Compound & Case & Functional & Remark & NQCC C_Q for ¹⁷O [MHz] \\
\hline
a-InGaZnO₄ & O atom (bonded to 1 In, 1 Ga and 2 Zn; to 1 In, 2 Ga and 1 Zn without the defect; 2.25 Å from the defect) at an O vacancy (charge 0; the missing O was bonded to 1 In, 1 Ga and 2 Zn; nearest metals Ga at 1.7 Å, Zn at 1.8 Å, Zn at 2.3 Å, In at 2.4 Å and Zn at 3.2 Å) & HSE06 on r2SCAN geometries & such values missed their lab check; a learned potential made the glass & 3.53 \\